{"formula": "Ca₂Mn₃O₈", "sg": "C2/m, no. 12", "case": "temperature: 300, mass of: Ca, mass: 160.0", "xc": "Boltzmann equation in r²SCAN, with Ca's mass set to 160", "mean relative phonon linewidth at 300 K (BTE, r2SCAN, one element's mass changed) [%]": 0.98, "coherence fraction κC/(κP + κC) at 300 K from r2SCAN BTE calculations with one element's mass modified [%]": 2.21, "4-phonon to total scattering rate ratio τ_4ph⁻¹/τ_tot⁻¹ for heat-carrying modes with one element's mass rescaled (phonon BTE, r2SCAN, 300 K) [%]": 2.8, "Λ50 at 300 K (phonon BTE, r2SCAN, mass of one element changed) [nm]": 80.9}
{"formula": "MgMnTe₂", "sg": "P4̄m2, no. 115", "case": "temperature: 300, mass of: Mg, mass: 127.6", "xc": "Boltzmann equation in r²SCAN, with Mg's mass set to 127.6", "mean relative phonon linewidth at 300 K (BTE, r2SCAN, one element's mass changed) [%]": 1.19, "coherence fraction κC/(κP + κC) at 300 K from r2SCAN BTE calculations with one element's mass modified [%]": 0.50, "4-phonon to total scattering rate ratio τ_4ph⁻¹/τ_tot⁻¹ for heat-carrying modes with one element's mass rescaled (phonon BTE, r2SCAN, 300 K) [%]": 20.5, "Λ50 at 300 K (phonon BTE, r2SCAN, mass of one element changed) [nm]": 183.7}
{"formula": "fluorite-type PtGa2", "sg": "Fm-3m", "case": "temperature: 300, mass of: Pt, mass: 106.4", "xc": "Boltzmann equation in r²SCAN, with Pt's mass set to 106.4", "mean relative phonon linewidth at 300 K (BTE, r2SCAN, one element's mass changed) [%]": 2.42, "coherence fraction κC/(κP + κC) at 300 K from r2SCAN BTE calculations with one element's mass modified [%]": 2.69, "4-phonon to total scattering rate ratio τ_4ph⁻¹/τ_tot⁻¹ for heat-carrying modes with one element's mass rescaled (phonon BTE, r2SCAN, 300 K) [%]": 12.3, "Λ50 at 300 K (phonon BTE, r2SCAN, mass of one element changed) [nm]": 16.3}
{"formula": "HgGaSbTe", "sg": "R3m, no. 160", "case": "temperature: 300, mass of: Hg, mass: 112.4", "xc": "Boltzmann equation in r²SCAN+rVV10, with Hg's mass set to 112.4", "mean relative phonon linewidth at 300 K (BTE, r2SCAN, one element's mass changed) [%]": 4.06, "coherence fraction κC/(κP + κC) at 300 K from r2SCAN BTE calculations with one element's mass modified [%]": 3.19, "4-phonon to total scattering rate ratio τ_4ph⁻¹/τ_tot⁻¹ for heat-carrying modes with one element's mass rescaled (phonon BTE, r2SCAN, 300 K) [%]": 33.1, "Λ50 at 300 K (phonon BTE, r2SCAN, mass of one element changed) [nm]": 15.5}
{"formula": "YCrB₄", "sg": "Pbam, no. 55", "case": "temperature: 300, mass of: B, mass: 70.0", "xc": "Boltzmann equation in r²SCAN, with B's mass set to 70", "mean relative phonon linewidth at 300 K (BTE, r2SCAN, one element's mass changed) [%]": 0.16, "coherence fraction κC/(κP + κC) at 300 K from r2SCAN BTE calculations with one element's mass modified [%]": 1.52, "4-phonon to total scattering rate ratio τ_4ph⁻¹/τ_tot⁻¹ for heat-carrying modes with one element's mass rescaled (phonon BTE, r2SCAN, 300 K) [%]": 1.5, "Λ50 at 300 K (phonon BTE, r2SCAN, mass of one element changed) [nm]": 70.2}
{"formula": "Nb₃N₂", "sg": "R3̄c, no. 167", "case": "temperature: 300, mass of: N, mass: 42.0", "xc": "Boltzmann equation in r²SCAN, with N's mass set to 42", "mean relative phonon linewidth at 300 K (BTE, r2SCAN, one element's mass changed) [%]": 0.28, "coherence fraction κC/(κP + κC) at 300 K from r2SCAN BTE calculations with one element's mass modified [%]": 0.54, "4-phonon to total scattering rate ratio τ_4ph⁻¹/τ_tot⁻¹ for heat-carrying modes with one element's mass rescaled (phonon BTE, r2SCAN, 300 K) [%]": 2.7, "Λ50 at 300 K (phonon BTE, r2SCAN, mass of one element changed) [nm]": 75.5}
{"formula": "Hg₂CdS₃", "sg": "Cc, no. 9", "case": "temperature: 300, mass of: Hg, mass: 112.4", "xc": "Boltzmann equation in r²SCAN+rVV10, with Hg's mass set to 112.4", "mean relative phonon linewidth at 300 K (BTE, r2SCAN, one element's mass changed) [%]": 9.34}
{"formula": "Ac₂MnO₅", "sg": "Pnma, no. 62", "case": "temperature: 300, mass of: Mn, mass: 192.2", "xc": "Boltzmann equation in r²SCAN, with Mn's mass set to 192.2", "mean relative phonon linewidth at 300 K (BTE, r2SCAN, one element's mass changed) [%]": 3.41, "coherence fraction κC/(κP + κC) at 300 K from r2SCAN BTE calculations with one element's mass modified [%]": 24.89, "4-phonon to total scattering rate ratio τ_4ph⁻¹/τ_tot⁻¹ for heat-carrying modes with one element's mass rescaled (phonon BTE, r2SCAN, 300 K) [%]": 8.5, "Λ50 at 300 K (phonon BTE, r2SCAN, mass of one element changed) [nm]": 12.4}
{"formula": "Sc2SiTe", "sg": "R-3m", "case": "temperature: 300, mass of: Te, mass: 28.1", "xc": "Boltzmann equation in r²SCAN, with Te's mass set to 28.1", "mean relative phonon linewidth at 300 K (BTE, r2SCAN, one element's mass changed) [%]": 0.57, "coherence fraction κC/(κP + κC) at 300 K from r2SCAN BTE calculations with one element's mass modified [%]": 0.58, "4-phonon to total scattering rate ratio τ_4ph⁻¹/τ_tot⁻¹ for heat-carrying modes with one element's mass rescaled (phonon BTE, r2SCAN, 300 K) [%]": 9.9, "Λ50 at 300 K (phonon BTE, r2SCAN, mass of one element changed) [nm]": 29.9}
{"formula": "ZrTi3In2N2", "sg": "P3m1", "case": "temperature: 300, mass of: Zr, mass: 47.9", "xc": "Boltzmann equation in r²SCAN, with Zr's mass set to 47.9", "mean relative phonon linewidth at 300 K (BTE, r2SCAN, one element's mass changed) [%]": 0.72, "coherence fraction κC/(κP + κC) at 300 K from r2SCAN BTE calculations with one element's mass modified [%]": 0.39, "4-phonon to total scattering rate ratio τ_4ph⁻¹/τ_tot⁻¹ for heat-carrying modes with one element's mass rescaled (phonon BTE, r2SCAN, 300 K) [%]": 6.2, "Λ50 at 300 K (phonon BTE, r2SCAN, mass of one element changed) [nm]": 30.7}
{"formula": "Ca₄Al₆O₁₂Te", "sg": "I4̄3m, no. 217", "case": "temperature: 300, mass of: Ca, mass: 112.4", "xc": "Boltzmann equation in r²SCAN, with Ca's mass set to 112.4", "mean relative phonon linewidth at 300 K (BTE, r2SCAN, one element's mass changed) [%]": 2.83, "4-phonon to total scattering rate ratio τ_4ph⁻¹/τ_tot⁻¹ for heat-carrying modes with one element's mass rescaled (phonon BTE, r2SCAN, 300 K) [%]": 18.9}
{"formula": "Zr₃AuS", "sg": "Cmcm, no. 63", "case": "temperature: 300, mass of: Au, mass: 91.2", "xc": "Boltzmann equation in r²SCAN+rVV10, with Au's mass set to 91.2", "mean relative phonon linewidth at 300 K (BTE, r2SCAN, one element's mass changed) [%]": 1.71, "coherence fraction κC/(κP + κC) at 300 K from r2SCAN BTE calculations with one element's mass modified [%]": 5.64, "4-phonon to total scattering rate ratio τ_4ph⁻¹/τ_tot⁻¹ for heat-carrying modes with one element's mass rescaled (phonon BTE, r2SCAN, 300 K) [%]": 5.9, "Λ50 at 300 K (phonon BTE, r2SCAN, mass of one element changed) [nm]": 14.8}